Simulation summary

Q: What does MACE-MPA-0 (machine-learned potential) give for CuOSc3 [Cmcm, no. 63]?
A: The shear modulus (Hill average) is 38.41 GPa, the Young's modulus (Hill average) is 102.0 GPa, the Poisson's ratio (Hill average) is 0.327, the longitudinal speed of sound in a polycrystal is 5.837 km/s, the transverse speed of sound in a polycrystal is 2.958 km/s and the elastic Debye temperature is 390.0 K.

Task: estimate the SevenNet-0 (machine-learned potential) result for Al2Fe3Ge [P6_3/mmc, no. 194].
Answer: shear modulus (Hill average) 55.47 GPa, Young's modulus (Hill average) 150.5 GPa, elastic constant C11 259.8 GPa, elastic constant C12 155.9 GPa, elastic constant C13 114.3 GPa and elastic constant C33 288.9 GPa

Q: What does PET-OMat-S+D3(BJ) (machine-learned potential) give for MgCd3ZnTe5 [R3m]?
A: The shear modulus (Hill average) is 12.31 GPa, the Young's modulus (Hill average) is 33.51 GPa, the elastic constant C11 is 59.84 GPa, the elastic constant C12 is 31.55 GPa, the elastic constant C13 is 27.82 GPa and the elastic constant C33 is 67.50 GPa.

Q: What does PET-OMat-S (machine-learned potential) give for NiPt6Zn2 [Fmmm, no. 69]?
A: The shear modulus (Hill average) is 66.87 GPa, the Young's modulus (Hill average) is 180.9 GPa, the Poisson's ratio (Hill average) is 0.352, the longitudinal speed of sound in a polycrystal is 4.136 km/s, the transverse speed of sound in a polycrystal is 1.975 km/s and the elastic Debye temperature is 270.3 K.

Task: estimate the rigid-ion Morse (force field) result for GeMgO8Zn5 [Immm, no. 71].
Answer: shear modulus (Hill average) 92.70 GPa, Young's modulus (Hill average) 233.0 GPa, highest zone-centre vibration of the computed cell 824.6 cm⁻¹, energy of mixing from Mg6GeO8 and Zn6GeO8 in the Fm-3m structure 0.726 meV/atom, Poisson's ratio (Hill average) 0.257 and longitudinal speed of sound in a polycrystal 6.734 km/s

Task: estimate the PET-OMat-S (machine-learned potential) result for Ba3Ir4Sr [Pm, no. 6].
Answer: shear modulus (Hill average) 17.44 GPa, Young's modulus (Hill average) 47.11 GPa, highest zone-centre vibration of the computed cell 244.6 cm⁻¹, energy of mixing from BaIr and SrIr in the Pnma structure 6.733 meV/atom, Poisson's ratio (Hill average) 0.351 and longitudinal speed of sound in a polycrystal 2.976 km/s

Q: What does PET-OMat-S+D3(BJ) (machine-learned potential) give for BrIZr [Cm, no. 8]?
A: The shear modulus (Hill average) is 17.30 GPa, the Young's modulus (Hill average) is 43.07 GPa and the Poisson's ratio (Hill average) is 0.245.

Task: estimate the PET-OMat-S+D3(BJ) (machine-learned potential) result for AuTiTl [F-43m, no. 216].
Answer: shear modulus (Hill average) 36.29 GPa, Young's modulus (Hill average) 97.70 GPa, elastic constant C11 138.8 GPa, elastic constant C12 89.43 GPa, elastic constant C44 46.97 GPa and Poisson's ratio (Hill average) 0.346

Task: estimate the PET-MAD-S 1.6+D3(BJ) (machine-learned potential) result for Cu4LaS4Te4Y3 [P1, no. 1].
Answer: shear modulus (Hill average) 27.40 GPa, Young's modulus (Hill average) 72.54 GPa, highest zone-centre vibration of the computed cell 304.5 cm⁻¹, energy of mixing from YCuSTe and LaCuSTe in the P21/c structure 4.230 meV/atom, Poisson's ratio (Hill average) 0.324 and longitudinal speed of sound in a polycrystal 4.120 km/s

Task: estimate the MACE-MPA-0 (machine-learned potential) result for BaGaPdSr [R3m, no. 160].
Answer: shear modulus (Hill average) 7.29 GPa, Young's modulus (Hill average) 18.97 GPa, elastic constant C11 37.42 GPa, elastic constant C12 19.56 GPa, elastic constant C13 6.12 GPa and elastic constant C33 19.17 GPa

Q: What does SevenNet-0 (machine-learned potential) give for Al6La2Pd5Pt3 [Pm, no. 6]?
A: The shear modulus (Hill average) is 24.60 GPa, the Young's modulus (Hill average) is 68.28 GPa, the highest zone-centre vibration of the computed cell is 373.1 cm⁻¹, the energy of mixing from LaPt4Al3 and LaPd4Al3 in the R-3m structure is 27.88 meV/atom, the Poisson's ratio (Hill average) is 0.388 and the longitudinal speed of sound in a polycrystal is 3.879 km/s.

Q: What does PET-OMAD-S (machine-learned potential) give for AlInZr2 [P4/mmm, no. 123]?
A: The shear modulus (Hill average) is 55.43 GPa, the Young's modulus (Hill average) is 141.1 GPa, the elastic constant C11 is 164.9 GPa, the elastic constant C12 is 69.94 GPa, the elastic constant C13 is 75.36 GPa and the elastic constant C33 is 159.7 GPa.